Calculated properties

## native cobalt oxide, modelled as wurtzite CoO(0001) with 5.7 bridging OH/nm², reaction Ru(EtCp)2 → C14H17Ru* + H* (by C-H scission, and then H2O leaves to the gas; Ru(EtCp)2 = bis(ethylcyclopentadienyl)ruthenium) at a full inhibitor layer of acetylacetone (enol) (bound by Hacac + OH* → C5H7O2* + H2O; 2.8 per nm²), less one molecule per cell,, slab cell with a surface area of 1.40 nm²
optB88-vdW//r2SCAN+rVV10 results
remark: not checked against measurements; this method nearly closes the oxide's gap
reaction energy to the adsorbed products, relative to the separated reactants: 0.06 eV
reaction energy from the separated reactants to the separated products: 0.81 eV

## isolated neutral P–Re atom pair, lowest state identified, atoms colliding head-on, vs. initial relative kinetic energy
scalar-relativistic CCSD(T) results
remark: not checked against measurements; lacks spin-orbit coupling, which matters here
internuclear separation at closest approach for E = 1 eV: 1.679 Å
internuclear separation at closest approach for E = 3 eV: 1.622 Å
internuclear separation at closest approach for E = 10 eV: 1.491 Å
internuclear separation at closest approach for E = 30 eV: 1.304 Å
internuclear separation at closest approach for E = 100 eV: 1.042 Å
internuclear separation at closest approach for E = 300 eV: 0.810 Å

## the gas-phase ion-pair formation e⁻ + GeHMeCl → GeHCl⁻ + CH3⁺ + e⁻
r2SCAN-D4//ωB97X-D3(BJ) results
remark: not checked against measurements
0 K thermochemical threshold energy: 10.49 eV

## isolated neutral Ga–Sn atom pair, lowest state identified, atoms colliding head-on, vs. initial relative kinetic energy
scalar-relativistic LDA results
remark: not checked against measurements
internuclear separation at closest approach for E = 1 eV: 1.887 Å
internuclear separation at closest approach for E = 3 eV: 1.784 Å
internuclear separation at closest approach for E = 10 eV: 1.595 Å
internuclear separation at closest approach for E = 30 eV: 1.369 Å
internuclear separation at closest approach for E = 100 eV: 1.109 Å
internuclear separation at closest approach for E = 300 eV: 0.882 Å